{"compound": "silicon", "system": "complex formed by H at an interstitial site and substitutional Ag (Hᵢ–Ag_Si)", "method": "HSE06", "remark": "another spin is within 0.1 eV", "total magnetization for charge state q = 0 [μ_B]": 2}
{"compound": "B₂Fe₂Y", "space_group": "#139", "system": "neutral Fe vacancy (V_Fe), under iron-rich conditions", "method": "r²SCAN", "unrelaxed defect formation energy [eV]": 3.14, "net moment change [μ_B]": -2.2}
{"compound": "AlSbTeZn", "space_group": "#160", "system": "O substituting for Sb (O_Sb)", "method": "r²SCAN+rVV10 with HSE06 band edges", "emission FWHM at room temperature for hole capture in charge state 0 [eV]": 0.20}
{"compound": "wolframite-type magnesium molybdate", "system": "Mg vacancy (V_Mg)", "method": "HSE06", "remark": "further charges may be stable", "(3+/2+) level relative to the valence band maximum [eV]": 0.84, "(3+/2+) level's depth below the conduction band minimum [eV]": 3.11, "(2+/2-) level relative to the valence band maximum [eV]": 1.47, "(2+/2-) level's depth below the conduction band minimum [eV]": 2.47}
{"compound": "AsP₅", "space_group": "#8", "system": "Se substituting for P (Se_P), Wyckoff position 2a at (0.26, 0, 0.14), chemical potentials most favourable to the defect", "method": "r²SCAN+rVV10 with HSE06 band edges", "formation energy (charge +1, Fermi level at VBM) [eV]": 0.81, "formation energy (charge 0, Fermi level at VBM) [eV]": 1.01, "formation energy (charge -1, Fermi level at VBM) [eV]": 1.51}
{"compound": "baddeleyite-type hafnium dioxide", "system": "complex formed by N substituting for O and Ba substituting for Hf (N_O–Ba_Hf)", "method": "HSE06", "remark": "Ba_Hf–N_O(+4) may not be converged; the host may rearrange around Ba_Hf–N_O(+4); shallow levels aren't counted", "most positive stable charge state [e]": 4}
{"compound": "Al₂SiTe", "space_group": "#122", "system": "(001) face, half a plane of Al termination above SiTe, from the bulk band edges", "method": "HSE06", "ionization potential (IP) [eV]": 5.35}
{"compound": "As₃Ge₂PZn₂", "space_group": "#5", "method": "r²SCAN", "cell volume per atom [Å3/atom]": 21.8}
{"compound": "Ba₃OS₂", "space_group": "#164", "system": "(10-11) face, half a plane of O termination above Ba", "method": "r²SCAN+rVV10", "surface energy γ [J/m^2]": 0.58}
{"compound": "titanium digermanide", "space_group": "#180", "system": "(10-10) face, half a plane of Ti termination above 2 Ge", "method": "r²SCAN", "Ti surface-atom displacement along the outward normal, referenced to the slab center [angstrom]": -0.36}
{"compound": "Sr6Y2Ga4O15", "space_group": "C2", "system": "Si on Ga's site, site 4c at 0.01 0.51 0.23, in the growth that favours it most", "method": "r²SCAN with HSE06 band edges", "remark": "further charges may be stable", "formation energy with the Fermi level at midgap [eV]": -0.56}
{"compound": "CdCsO₉P₃", "space_group": "#62", "system": "In substituting for Cd (In_Cd), under the most favorable growth conditions for the defect", "method": "r²SCAN with HSE06 band edges", "formation energy with the Fermi level at midgap [eV]": -0.20}
{"compound": "B₂CoIr₅Mg₂", "space_group": "#127", "system": "(110) face, half a plane of Co termination above MgIr₂", "method": "r²SCAN", "surface energy γ [J/m^2]": 2.16}
{"compound": "YCuTeS", "space_group": "P21/c", "system": "Zr on Y's site", "method": "r²SCAN with HSE06 band edges", "(1+/0) level relative to the valence band maximum [eV]": 1.00, "(1+/0) level's depth below the conduction band minimum [eV]": 0.14}
{"compound": "B₆Ba₂O₁₂Zn", "space_group": "#2", "system": "(-113) face, O termination above O and O, from the bulk band edges", "method": "HSE06", "ionization potential (IP) [eV]": 7.54}
{"compound": "cinnabar (mercuric sulfide)", "system": "(10-12) face, S termination above Hg, from the bulk band edges", "method": "r²SCAN+rVV10", "CBM depth below vacuum [eV]": 4.47}